Simulation summary

We ran MACE-MPA-0 (machine-learned potential) on ScSn3As4 (space group Pm-3m) and found that its incompressibility is 73 GPa.
We ran rev-vdW-DF2 on SrCu2Sb2 (space group P4/nmm) and found that its V/N is 23 Å³/atom.
When TiCoAg2Al2 (space group Amm2) is calculated with r²SCAN (remark: doubtful: it includes the strain energy of another functional's geometry), the E_f is 0.0 eV/atom.
When TaNbCN (space group P4/mmm) is calculated with PBE, the single-crystal elastic constant C13 is 137.3 GPa, the single-crystal elastic constant C33 is 681.8 GPa, the single-crystal elastic constant C44 is 139.3 GPa, the Poisson's ratio (Voigt–Reuss–Hill average) is 0.259, the polycrystalline longitudinal elastic wave velocity vl is 7.032 km/s and the polycrystalline transverse sound velocity is 4.011 km/s.
When Zn2SSe (space group P-4m2) is calculated with PET-OMAD-S (machine-learned potential), the single-crystal elastic constant C44 is 41.90 GPa, the Poisson's ratio (Voigt–Reuss–Hill average) is 0.307, the polycrystalline longitudinal elastic wave velocity vl is 4.771 km/s, the polycrystalline transverse sound velocity is 2.519 km/s and the elastic Debye temperature θD is 305.1 K.
When Y6TaNbO14 (space group C2/m) (-1.5% biaxial strain in the (010) plane) is calculated with r²SCAN, the calculated minimum direct band gap is 3.466 eV.
We ran optB88-vdW on Ti6AlSiC4 (space group P-6m2) and found that its density of states N(E) averaged over approximately EF ± 0.4 eV is 0.320 states/eV per atom.
We ran vdW-DF-cx on SnGeSi5C5 (space group Cm) (-1% biaxial strain in the (001) plane) and found that its density of states N(E) averaged over approximately EF ± 0.4 eV is 0.144 states/eV per atom.
When ScGa2Al3N6 (space group Cm) is calculated with PBE, the calculated minimum direct band gap is 2.962 eV.
When LaScAl2O6 (space group Imm2) is calculated with r²SCAN, the E_f is -3.6 eV/atom.
We ran PET-OMAD-S (machine-learned potential) on ZnTiPt2 (space group Fm-3m) and found that its E_f is -0.7 eV/atom.
We ran LDA on SnTiO2 (space group R-3m) and found that its E_f is -2.3 eV/atom.
When Sr2ZrO4 (space group Pbam) (-1% biaxial strain in the (010) plane) is calculated with PBE, the unit cell dimension a is 6.028 angstrom, the b lattice parameter is 10.47 angstrom, the lattice parameter c is 3.370 angstrom, the volumetric mass density is 5.162 g cm⁻³, the avg. NN distance rNN is 2.230 angstrom and the min. Sr–1NN distance is 2.492 angstrom.
We ran PBE+D3(BJ) on TaTiS2Se2 (space group C2/m) and found that its unit cell dimension a is 13.11 angstrom, its b lattice parameter is 3.400 angstrom, its lattice parameter c is 5.896 angstrom, its volumetric mass density is 6.342 g cm⁻³, its avg. NN distance rNN is 2.475 angstrom and its conventional unit cell angle β is 116.0 degrees.
When Mo4SSeTe6 (space group P3m1) (-0.8% biaxial strain in the (0001) plane) is calculated with rev-vdW-DF2, the V/N is 23 Å³/atom.
We ran PBE0@PBE on ordered Ge0.5Si0.5C (space group R3m) (-1% biaxial strain in the (11-20) plane) and found that its calculated minimum direct band gap is 4.265 eV.